{"formula": "SrPtCu", "sg": "Imma", "xc": "DFT (r2SCAN)", "bulk modulus [GPa]": 95}
{"formula": "Ca8AsP3Br4", "sg": "R-3m", "xc": "r2SCAN+rVV10", "electron mass (in the ab plane) [m_e]": 0.50, "electron mass (along c) [m_e]": 0.55}